{"compound": "Al3Sc", "space_group": "Pm-3m", "system": "He_{i}, energetically preferred site, He with 6 neighboring Al", "method": "r2SCAN", "vibrational energy ħω of He in the fixed host (lowest of three modes) [meV]": 67, "vibrational energy ħω of He in the fixed host (middle of three modes) [meV]": 67, "vibrational energy ħω of He in the fixed host (highest of three modes) [meV]": 67}
{"compound": "H2S adsorbed on aminated monoclinic HfO2(001), with 3.8 bridging NH2 and 3.8 bridging OH per nm²", "system": "molecularly adsorbed at 0.95 per nm²", "method": "RPBE-D3//r2SCAN+rVV10", "remark": "not checked against measurements; the surface is metastable, as it has a lower form", "adsorption energy (negative if bound) [eV]": -0.39}
{"compound": "fluorine-on-oxygen substitutional defect in amorphous indium-gallium-zinc oxide (In:Ga:Zn molar ratio of 2:1:1)", "system": "O site, d(Ga–O) = 1.83, 1.88 Å and d(In–O) = 2.12 Å in the defect-free cell", "method": "HSE06", "remark": "a learned potential made the glass; not checked against measurements; one site in one model", "reaction energy of filling the O vacancy (negative if favourable) (from ½F2, charge 0 when empty and +1 when filled, Fermi level at the conduction band minimum) [eV]": -4.26, "reaction energy of filling the O vacancy (negative if favourable) (from ½F2, charge +2 when empty and +1 when filled, Fermi level at the conduction band minimum) [eV]": -3.68}
{"compound": "Ag", "space_group": "Fm-3m", "system": "Al solute–vacancy exchange jump into a neighboring Ag site, jump vector (0, 0.5, 0.5) in fractional coordinates, jump length 2.9 Å", "method": "PBEsol", "remark": "not checked against measurements", "energy barrier [eV]": 0.52}
{"compound": "TiN", "space_group": "Fm-3m", "system": "Mo_{i}", "method": "r2SCAN", "remark": "not checked against measurements", "solution energy (against bulk Mo) [eV]": 10.74}
{"compound": "isolated Ge adatom on H-passivated Si(111) with one H per top-layer Si atom", "method": "rev-vdW-DF2", "remark": "the same calculation in r2SCAN+rVV10 missed its lab check on barriers; it has partly or wholly broken a bond of the surface", "hopping diffusion barrier in the easiest direction [eV]": 0.999}
{"compound": "Ru(CO)2 adsorption on Ru/Si-terminated CsCl-type RuSi(110)", "method": "rev-vdW-DF2", "remark": "this method missed its lab check", "formation energy (against Ru(s), CH4(g), H2O(g) and H2(g)) [eV]": 3.13}
{"compound": "wurtzite ZnO with Li on 4.17% of the cation sites and Y on 4.17% of the cation sites", "system": "stress-free, one quasi-random Zn44Li2Y2O48 cell", "method": "PBEsol", "remark": "not checked against measurements", "static permittivity perpendicular to c (at fixed strain)": 9.74, "static permittivity along c (at fixed strain)": 11.12}
{"compound": "Ta2N", "space_group": "P-31m", "system": "V_Ta–F complex, 3 Ta and 3 N around the fluorine atom", "method": "r2SCAN", "shortest F-Ta distance [Å]": 2.09, "shortest F-N distance [Å]": 2.45, "distance of F from the nearest ideal Ta site (a vacated one) [Å]": 1.25}
{"compound": "solution-phase reaction H2O + GeH(GeH3)2(SiH3) → GeH4 + GeH(OH)(GeH3)(SiH3) (solvent: water)", "system": "1 M undissociated species in pure water, implicit solvent only", "method": "ωB97M-V/C-PCM//B3LYP-D4", "remark": "checked against only a few measurements", "Gibbs energy of reaction at 25 °C [kJ/mol]": 18.3}
{"compound": "amorphous InGaZnO4 (cooled at 3 K/ps)", "system": "Ga atom (bonded to 4 O at 1.84 to 1.88 Å), defect-free, quenched sample 3", "method": "LAK on r2SCAN geometries", "remark": "such values missed their lab check; a learned potential made the glass", "quadrupole coupling C_Q of ⁷¹Ga [MHz]": 7.4}
{"compound": "a free-standing (101) film of 8 cation layers cut from polar orthorhombic (Pca21) Hf0.5Zr0.5O2", "system": "polar axis c, Hf and Zr in alternate planes, 1×2 cell, with 1 × (F⁻ added on the positive face and O replaced by F on the negative face) per 74 Å² cell", "method": "r2SCAN+rVV10", "remark": "not checked against measurements", "mean bond length of F bound to 1 cation (at the polarization's negative face) [Å]": 1.91, "mean Bader charge of F bound to 1 cation (at the polarization's negative face) [e]": -0.71, "mean bond length of O bound to 2 cations (at the polarization's negative face) [Å]": 2.00, "mean Bader charge of O bound to 2 cations (at the polarization's negative face) [e]": -1.25, "mean bond length of O bound to 3 cations (at the polarization's negative face) [Å]": 2.12, "mean Bader charge of O bound to 3 cations (at the polarization's negative face) [e]": -1.31}
{"compound": "clean Si(001)-2×1, strained by −3.0% in its plane", "system": "reaction C (adatom) + Si (top layer) → C (top layer) + Si (adatom) (an adatom's exchange into the top layer), 2.22 nm² cell", "method": "rev-vdW-DF2//r2SCAN+rVV10", "remark": "not checked against measurements", "activation barrier [eV]": 0.99, "reverse barrier [eV]": 1.55}
{"compound": "C", "space_group": "Fd-3m", "system": "nearest-neighbor As_{C}–C_{i} pair, charge 0, Cs symmetry, local vibrational mode: the highest of 4 found about its light atoms, mainly a stretch of C-C", "method": "r2SCAN", "remark": "the defect's name may not fit its relaxed structure; the defect has a further local mode, which wasn't calculated", "isotope shift of the harmonic wavenumber (¹³C in place of ¹²C at the defect's C) [cm-1]": -25.8, "isotope shift of the harmonic wavenumber (¹³C in place of ¹²C at a C 1.33 Å from the defect's C) [cm-1]": -38.6}
{"compound": "IrAl", "space_group": "Pm-3m", "system": "F_{Ir}", "method": "r2SCAN + defect scattering theory", "remark": "not checked against measurements; may not be converged with the cell's size; spin-orbit coupling would change it", "residual resistivity in the dilute limit [μΩ cm per at.%]": 24.6}
{"compound": "gas-phase reaction e + Mo(O)H → MoH + O⁺ + 2e", "method": "PBE0-D3(BJ)//ωB97X-D3(BJ)", "remark": "not checked against measurements", "thermochemical threshold energy at 0 K [eV]": 19.45}
{"compound": "OBO/Ru(0001) adsorption system", "method": "r2SCAN+rVV10//rev-vdW-DF2", "remark": "the same calculation in rev-vdW-DF2 missed its lab check", "formation energy (against H2O(g), BH3(g) and H2(g)) [eV]": -2.99}
{"compound": "[Cr(C4H4O6)(H2O)4]⁺(aq)", "system": "octahedral, quartet, ligand bound by 1 alcohol O and 1 carboxyl O, protonated at alcohol O and carboxyl O; ligand, in any protonation state: L-tartrate", "method": "ωB97M-V/SMD//B3LYP-D4 with no outer waters", "HOMO energy [eV]": -9.922, "LUMO energy (may be a diffuse state) [eV]": 0.412, "continuum solvation energy [kJ/mol]": -414.3, "dipole moment (about the center of mass) [D]": 19.16}
{"compound": "Al2O3 film on the Al0.25Ga0.75N(0001) substrate", "system": "N atom (bonded to 4 Ga at 1.95 to 1.96 Å; 6.1 Å into the Al0.25Ga0.75N from the interface at the N face (000-1) of Al0.25Ga0.75N) in a stack", "method": "HSE06 ΔSCF", "remark": "atoms' shifts narrowly missed their lab check; one small model of the interface; the glass has partly ordered", "core-level N 1s binding-energy shift (relative to the mean line inside the Al0.25Ga0.75N) [eV]": 0.08}
{"compound": "a-Ga-Zn-O (cation ratio Ga:Zn = 2:1)", "system": "O atom (bonded to 3 Ga and 1 Zn; 3.51 Å from the defect) at an O vacancy (charge +2; the missing O was bonded to 2 Ga and 2 Zn; nearest metals Ga at 1.8 Å, Zn at 2.3 Å, Zn at 2.6 Å, Ga at 2.6 Å and Zn at 3.0 Å)", "method": "LAK on r2SCAN geometries", "remark": "such values missed their lab check; a learned potential made the glass; includes a lasting rearrangement of the glass; the sign means little, as η is near 1", "quadrupole coupling C_Q of ¹⁷O [MHz]": 2.46}
{"compound": "the gas-phase ion-pair formation e⁻ + SnMe3(vinyl) → SnMe3⁺ + C2H3⁻ + e⁻", "method": "r2SCAN-D4//ωB97X-D3(BJ)", "remark": "not checked against measurements", "thermochemical threshold energy at 0 K [eV]": 8.95}
{"compound": "SiO2 on Si(001) under 1.5% biaxial compression", "system": "Si dangling bond (backed by three Si, a model of the Pb1 centre) near the interface, at a depth of 1.0 Å in the Si from interface 1", "method": "r2SCAN", "remark": "one site in one model; shallow levels aren't counted", "stable charge across the gap of Si [e]": 0.00}
{"compound": "Cu", "space_group": "Fm-3m", "system": "Cu-site Cr at the (111) ESF", "method": "r2SCAN", "remark": "this method missed its lab check", "change in the fault energy per 1% of sites (estimated for a dilute random solution) [mJ/m²]": -0.6}
{"compound": "CCC(C)O adsorbed on Mo(110)", "method": "rev-vdW-DF2", "remark": "this method missed its lab check", "formation energy (against CH4(g), H2O(g) and H2(g)) [eV]": 4.36}
{"compound": "SiMe3(OH) adsorbed on hydroxylated α-Al2O3(0001), with 15.3 bridging OH per nm²", "system": "molecularly adsorbed at 0.73 per nm²", "method": "RPBE-D3//r2SCAN+rVV10", "remark": "not checked against measurements", "adsorption energy (negative if bound) [eV]": -0.92}
{"compound": "protolysis transition state (TiI4 + HN(CH3)2 → Ti(N(CH3)2)I3 + HI, gas phase)", "system": "reaction path with spin multiplicity 1", "method": "ωB97X-D3(BJ)", "Ti-I distance (breaking bond) [Å]": 4.11, "Ti-I Mayer bond order (breaking bond)": 0.11, "H-N distance (breaking bond) [Å]": 1.32, "H-N Mayer bond order (breaking bond)": 0.31, "Ti-N distance (forming bond) [Å]": 1.92, "Ti-N Mayer bond order (forming bond)": 0.94}
{"compound": "gas-phase reaction Rh(EtCp)(cod) → Rh(cod) + EtCp", "system": "cod: 1,5-cyclooctadiene", "method": "ωB97M(2)//PBE0-D3(BJ)", "remark": "not checked against measurements; far from the other functionals", "reaction enthalpy at 298 K [kJ/mol]": 435.2}
{"compound": "fluorinated monoclinic ZrO2 (001) surface with 7.5 F in bridging sites per nm², after 3.7 HF per nm² adsorbed", "system": "1.07 nm² surface cell", "method": "r2SCAN+rVV10", "mean Bader charge (added H bonded to 1 O) [e]": 0.63, "mean H-O bond length (added H bonded to 1 O) [Å]": 0.965}
{"compound": "α-cristobalite SiO2 (101) with silanol number α_OH = 4.9 nm⁻² (single silanols)", "system": "Al atom (in C4H10Al; bonded to 2 C, and to 2 O of the surface) of the adsorbed product of the step O-H* + AlEt3 → O-AlEt2* + C2H6, adsorbed at an areal density of 0.61/nm²", "method": "PBEsol ΔSCF on r2SCAN+rVV10 geometries", "remark": "its lab check passed, but had no case like this; its calibration, in a metal, may not carry over; the product may have lower forms", "core-level Al 2p3/2 binding energy (from the vacuum level of the adsorbate-free surface, calibrated to one measured line) [eV]": 78.53}
{"compound": "the aqueous equilibrium [Ru(H2O)6]³⁺ + C2H3O3⁻ ⇌ [Ru(C2H3O3)(H2O)4]²⁺ + 2 H2O", "system": "ligand, in any protonation state: glycolate", "method": "r2SCAN-D4/SMD//B3LYP-D4 with no outer waters", "remark": "the same calculation in ωB97M-V/SMD missed its lab check; the method's mean absolute error on like measurements is 8.8 log units", "log10 of the binding constant at 25 °C": 14.9}
{"compound": "gas-phase reaction CoCp(CO) + SiH3NHSiH3 → CoH(N(SiH3)2)Cp(CO)", "system": "second reactant: a molecular model of an imide bridge; surface modeled: silicon nitride", "method": "r2SCAN-D4//ωB97X-D3(BJ)", "remark": "not checked against measurements", "activation enthalpy at 298 K (from separated reactants, singlet path) [kJ/mol]": 22.5}
{"compound": "Hf in place of one Ir atom 4.6 Å below the stepped Ir(211) surface", "method": "RPBE on rescaled rev-vdW-DF2 geometries", "remark": "the same calculation in rev-vdW-DF2 missed its lab check on pure metals", "substitution energy (Hf taken from solid Hf, Ir returned to solid Ir) [eV]": -2.14}